Formula & Symmetry & System & Theory & Remark & Result \\
\hline
TiAl$_{3}$ & I4/mmm, #139 & B trapped at a vacancy of Al, the lowest of the inequivalent Al sites, B next to 4 Ti and 8 Al & PBEsol on rescaled r²SCAN geometries & not checked against measurements & interstitial B–vacancy binding energy without zero-point correction (positive = attractive) 1.86 eV; trapping energy of interstitial boron at the vacancy (positive if trapping is favourable, including r2SCAN zero-point energy) 1.94 eV \\
Ir & Fm-3m & B trapped at a vacancy, B next to 5 Ir & r²SCAN+rVV10 on rescaled r²SCAN geometries & not checked against measurements & interstitial B–vacancy binding energy without zero-point correction (positive = attractive) 1.19 eV; trapping energy of interstitial boron at the vacancy (positive if trapping is favourable, including r2SCAN zero-point energy) 1.22 eV \\
OsAl & Pm-3m, #221 & B trapped at a vacancy of Al, B next to 8 Os and 6 Al & RPBE on rescaled r²SCAN geometries & not checked against measurements; the lone vacancy reconstructs, with one Os atom moved from its own site to a site of Al & interstitial B–vacancy binding energy without zero-point correction (positive = attractive) 1.86 eV; trapping energy of interstitial boron at the vacancy (positive if trapping is favourable, including r2SCAN zero-point energy) 1.95 eV \\
TaC & Fm-3m, #225 & B trapped at a vacancy of C, B next to 6 Ta & PBEsol on rescaled r²SCAN geometries & not checked against measurements & interstitial B–vacancy binding energy without zero-point correction (positive = attractive) 4.08 eV; trapping energy of interstitial boron at the vacancy (positive if trapping is favourable, including r2SCAN zero-point energy) 4.08 eV \\
NiAl & Pm-3m, #221 & B trapped at a vacancy of Al, B next to 8 Ni and 6 Al & r²SCAN+rVV10 on rescaled r²SCAN geometries & not checked against measurements; the lone vacancy reconstructs, with one Ni atom moved from its own site to a site of Al & interstitial B–vacancy binding energy without zero-point correction (positive = attractive) 3.00 eV; trapping energy of interstitial boron at the vacancy (positive if trapping is favourable, including r2SCAN zero-point energy) 3.09 eV \\
Cu & Fm-3m & B trapped at a vacancy, B next to 12 Cu & DFT-r2SCAN & not checked against measurements & interstitial B–vacancy binding energy without zero-point correction (positive = attractive) 1.05 eV; binding energy E$_{b}$ between the vacancy and the B interstitial (zero-point vibrations included, positive if binding is favourable) 1.15 eV \\
TiAl & P4/mmm & B trapped at a vacancy of Al, B next to 8 Ti and 4 Al & r²SCAN+rVV10 on rescaled r²SCAN geometries & not checked against measurements; run without spin, though r2SCAN would give the crystal moments & interstitial B–vacancy binding energy without zero-point correction (positive = attractive) 1.46 eV; trapping energy of interstitial boron at the vacancy (positive if trapping is favourable, including r2SCAN zero-point energy) 1.55 eV \\
Ni3Al & Pm-3m & B trapped at a vacancy of Ni, B next to 5 Ni & RPBE on rescaled r²SCAN geometries & not checked against measurements; run without spin, though r2SCAN would give the crystal moments & interstitial B–vacancy binding energy without zero-point correction (positive = attractive) 0.26 eV; trapping energy of interstitial boron at the vacancy (positive if trapping is favourable, including r2SCAN zero-point energy) 0.28 eV \\
W & Im-3m, #229 & B trapped at a vacancy, B next to 5 W & RPBE on rescaled r²SCAN geometries & not checked against measurements & interstitial B–vacancy binding energy without zero-point correction (positive = attractive) 2.61 eV; trapping energy of interstitial boron at the vacancy (positive if trapping is favourable, including r2SCAN zero-point energy) 2.69 eV \\
NiSi & Pnma, #62 & B trapped at a vacancy of Ni, B next to 4 Si and 1 Ni & RPBE on rescaled r²SCAN geometries & not checked against measurements & interstitial B–vacancy binding energy without zero-point correction (positive = attractive) 1.08 eV; trapping energy of interstitial boron at the vacancy (positive if trapping is favourable, including r2SCAN zero-point energy) 1.07 eV \\
Ti$_{2}$AlC & P6$_{3}$/mmc, #194 & B trapped at a vacancy of Ti, B next to 3 C & DFT-r2SCAN & not checked against measurements; the lone vacancy reconstructs, with one Al atom moved from its own site to a site of Ti & interstitial B–vacancy binding energy without zero-point correction (positive = attractive) 0.76 eV; binding energy E$_{b}$ between the vacancy and the B interstitial (zero-point vibrations included, positive if binding is favourable) 0.72 eV \\
Mo & Im-3m, #229 & B trapped at a vacancy, B next to 13 Mo & r²SCAN+rVV10 on rescaled r²SCAN geometries & not checked against measurements & interstitial B–vacancy binding energy without zero-point correction (positive = attractive) 2.84 eV; trapping energy of interstitial boron at the vacancy (positive if trapping is favourable, including r2SCAN zero-point energy) 2.93 eV \\